Simulation summary

Within SevenNet-0 (machine-learned potential), CuTlTe$_{2}$ [#122] is found to have a C$_{44}$ of 12.29 GPa, a Voigt-Reuss-Hill Poisson ratio ν$_{VRH}$ of 0.409, a polycrystalline longitudinal sound velocity of 2.964 km s⁻¹, a v$_{t}$ (polycrystal) of 1.164 km s⁻¹ and a θ$_{D}$ from elastic constants of 123.3 K.
CuInSi$_{2}$O$_{6}$ [#146] was studied in MACE-MPA-0 (machine-learned potential), where its C$_{44}$ equals 36.26 GPa, its Voigt-Reuss-Hill Poisson ratio ν$_{VRH}$ equals 0.318, its polycrystalline longitudinal sound velocity equals 6.921 km s⁻¹, its v$_{t}$ (polycrystal) equals 3.575 km s⁻¹ and its θ$_{D}$ from elastic constants equals 548.8 K.
Ni$_{4}$AuAl$_{3}$ [#123] was studied in PET-OMat-S (machine-learned potential), where its C$_{44}$ equals 101.1 GPa, its Voigt-Reuss-Hill Poisson ratio ν$_{VRH}$ equals 0.340, its polycrystalline longitudinal sound velocity equals 5.325 km s⁻¹, its v$_{t}$ (polycrystal) equals 2.623 km s⁻¹ and its θ$_{D}$ from elastic constants equals 377.2 K.
As2Sb2Te3 [R-3m] was studied in r2SCAN+rVV10, where its C$_{44}$ equals 37.77 GPa and its Voigt-Reuss-Hill Poisson ratio ν$_{VRH}$ equals 0.241.
GaAl$_{2}$Bi$_{3}$ [#156] was studied in PET-OMat-S (machine-learned potential), where its C$_{44}$ equals 18.25 GPa, its Voigt-Reuss-Hill Poisson ratio ν$_{VRH}$ equals 0.266, its polycrystalline longitudinal sound velocity equals 3.246 km s⁻¹, its v$_{t}$ (polycrystal) equals 1.834 km s⁻¹ and its θ$_{D}$ from elastic constants equals 188.0 K.
Within SOGGA, In$_{4}$PSb$_{3}$ [#121] is found to have a C$_{44}$ of 29.70 GPa, a Voigt-Reuss-Hill Poisson ratio ν$_{VRH}$ of 0.301, a hardness (Vickers, empirical estimate) of 3.410 GPa, a polycrystalline longitudinal sound velocity of 3.763 km s⁻¹, a v$_{t}$ (polycrystal) of 2.008 km s⁻¹ and a θ$_{D}$ from elastic constants of 211.0 K.
Ba$_{4}$As$_{2}$S [#227] was studied in r2SCAN meta-GGA, where its C$_{44}$ equals 9.72 GPa, its Voigt-Reuss-Hill Poisson ratio ν$_{VRH}$ equals 0.389, its polycrystalline longitudinal sound velocity equals 3.064 km s⁻¹, its v$_{t}$ (polycrystal) equals 1.307 km s⁻¹ and its θ$_{D}$ from elastic constants equals 124.3 K.
Ti$_{4}$CrMoNi$_{2}$ [#123] was studied in PET-OMat-S (machine-learned potential), where its C$_{44}$ equals 39.73 GPa, its Voigt-Reuss-Hill Poisson ratio ν$_{VRH}$ equals 0.363, its polycrystalline longitudinal sound velocity equals 5.650 km s⁻¹, its v$_{t}$ (polycrystal) equals 2.620 km s⁻¹ and its θ$_{D}$ from elastic constants equals 362.2 K.
ZrIr$_{2}$Si$_{2}$ [#139] was studied in SevenNet-l3i5 (machine-learned potential), where its C$_{44}$ equals 56.41 GPa, its Voigt-Reuss-Hill Poisson ratio ν$_{VRH}$ equals 0.359, its polycrystalline longitudinal sound velocity equals 5.284 km s⁻¹, its v$_{t}$ (polycrystal) equals 2.477 km s⁻¹ and its θ$_{D}$ from elastic constants equals 331.5 K.
Within MACE-MPA-0 (machine-learned potential), FeGa$_{6}$Ge$_{2}$ [#189] (on the lattice of FeAl6Ge2) is found to have a C$_{44}$ of 17.85 GPa, a Voigt-Reuss-Hill Poisson ratio ν$_{VRH}$ of 0.449, a polycrystalline longitudinal sound velocity of 3.997 km s⁻¹, a v$_{t}$ (polycrystal) of 1.216 km s⁻¹ and a θ$_{D}$ from elastic constants of 164.1 K.
Within MACE-MPA-0 (machine-learned potential), Ta3W2Mo4 [P-3m1] is found to have a C$_{44}$ of 140.2 GPa, a Voigt-Reuss-Hill Poisson ratio ν$_{VRH}$ of 0.343, a polycrystalline longitudinal sound velocity of 5.697 km s⁻¹, a v$_{t}$ (polycrystal) of 2.785 km s⁻¹ and a θ$_{D}$ from elastic constants of 365.8 K.
SrMnTeO6 [P312] was studied in SevenNet-l3i5 (machine-learned potential), where its C$_{44}$ equals 33.57 GPa, its Voigt-Reuss-Hill Poisson ratio ν$_{VRH}$ equals 0.296, its polycrystalline longitudinal sound velocity equals 5.450 km s⁻¹, its v$_{t}$ (polycrystal) equals 2.935 km s⁻¹ and its θ$_{D}$ from elastic constants equals 405.0 K.
Within PET-OMat-S (machine-learned potential), Ti4AlC2N3 [R3m] is found to have a C$_{44}$ of 165.0 GPa, a Voigt-Reuss-Hill Poisson ratio ν$_{VRH}$ of 0.225, a polycrystalline longitudinal sound velocity of 9.834 km s⁻¹, a v$_{t}$ (polycrystal) of 5.856 km s⁻¹ and a θ$_{D}$ from elastic constants of 906.4 K.
Within GGA-PBEsol, Ti$_{6}$SnBi$_{2}$ [#189] is found to have a C$_{44}$ of 43.00 GPa, a Voigt-Reuss-Hill Poisson ratio ν$_{VRH}$ of 0.377, a polycrystalline longitudinal sound velocity of 4.380 km s⁻¹, a v$_{t}$ (polycrystal) of 1.947 km s⁻¹ and a θ$_{D}$ from elastic constants of 243.8 K.
Within PET-OMat-S (machine-learned potential), TiCr$_{5}$Al$_{2}$ [#115] is found to have a C$_{44}$ of 66.72 GPa, a Voigt-Reuss-Hill Poisson ratio ν$_{VRH}$ of 0.263, a polycrystalline longitudinal sound velocity of 6.362 km s⁻¹, a v$_{t}$ (polycrystal) of 3.606 km s⁻¹ and a θ$_{D}$ from elastic constants of 509.6 K.
Within SevenNet-l3i5 (machine-learned potential), Hf3VFe4 [P4/mmm] is found to have a C$_{44}$ of 17.69 GPa, a Voigt-Reuss-Hill Poisson ratio ν$_{VRH}$ of 0.430, a polycrystalline longitudinal sound velocity of 4.520 km s⁻¹, a v$_{t}$ (polycrystal) of 1.579 km s⁻¹ and a θ$_{D}$ from elastic constants of 218.7 K.
Within MACE-MPA-0 (machine-learned potential), LaFeIrSi$_{2}$ [#119] is found to have a C$_{44}$ of 83.72 GPa, a Voigt-Reuss-Hill Poisson ratio ν$_{VRH}$ of 0.249, a polycrystalline longitudinal sound velocity of 5.269 km s⁻¹, a v$_{t}$ (polycrystal) of 3.047 km s⁻¹ and a θ$_{D}$ from elastic constants of 391.3 K.
Within MACE-MPA-0 (machine-learned potential), Pd5Cu3 [P4/mmm] is found to have a C$_{44}$ of 92.18 GPa, a Voigt-Reuss-Hill Poisson ratio ν$_{VRH}$ of 0.355, a polycrystalline longitudinal sound velocity of 4.354 km s⁻¹, a v$_{t}$ (polycrystal) of 2.064 km s⁻¹ and a θ$_{D}$ from elastic constants of 285.1 K.
SmIr$_{3}$B [#221] was studied in GGA-PBEsol, where its C$_{44}$ equals 73.97 GPa, its largest atomic spin magnetic moment equals 5.133 μ_B, its Voigt-Reuss-Hill Poisson ratio ν$_{VRH}$ equals 0.314, its polycrystalline longitudinal sound velocity equals 4.665 km s⁻¹, its v$_{t}$ (polycrystal) equals 2.429 km s⁻¹ and its θ$_{D}$ from elastic constants equals 328.8 K.
NbRh$_{8}$ [#139] was studied in PET-OMat-S (machine-learned potential), where its C$_{44}$ equals 166.7 GPa, its Voigt-Reuss-Hill Poisson ratio ν$_{VRH}$ equals 0.270, its polycrystalline longitudinal sound velocity equals 5.897 km s⁻¹, its v$_{t}$ (polycrystal) equals 3.309 km s⁻¹ and its θ$_{D}$ from elastic constants equals 450.2 K.
Within SevenNet-0 (machine-learned potential), KB$_{2}$AsO$_{6}$ [#148] is found to have a C$_{44}$ of 16.69 GPa, a Voigt-Reuss-Hill Poisson ratio ν$_{VRH}$ of 0.237, a polycrystalline longitudinal sound velocity of 5.866 km s⁻¹, a v$_{t}$ (polycrystal) of 3.443 km s⁻¹ and a θ$_{D}$ from elastic constants of 496.2 K.
trigonal Li₃LuAs₂ (lithium lutetium arsenide) [P3̄m1, No. 164] was studied in GGA-PBEsol, where its C$_{44}$ equals 52.47 GPa, its Voigt-Reuss-Hill Poisson ratio ν$_{VRH}$ equals 0.165, its polycrystalline longitudinal sound velocity equals 4.663 km s⁻¹, its v$_{t}$ (polycrystal) equals 2.953 km s⁻¹ and its θ$_{D}$ from elastic constants equals 380.9 K.
Within PET-OMat-S (machine-learned potential), MgY2Ni4Ge3 [P-4m2] is found to have a C$_{44}$ of 44.91 GPa, a Voigt-Reuss-Hill Poisson ratio ν$_{VRH}$ of 0.357, a polycrystalline longitudinal sound velocity of 4.837 km s⁻¹, a v$_{t}$ (polycrystal) of 2.280 km s⁻¹ and a θ$_{D}$ from elastic constants of 300.6 K.
Within AM05, ZrTa$_{3}$ [#225] (on the lattice of TiTa3) is found to have a C$_{44}$ of 62.91 GPa, a Voigt-Reuss-Hill Poisson ratio ν$_{VRH}$ of 0.378, a polycrystalline longitudinal sound velocity of 4.464 km s⁻¹, a v$_{t}$ (polycrystal) of 1.975 km s⁻¹ and a θ$_{D}$ from elastic constants of 256.3 K.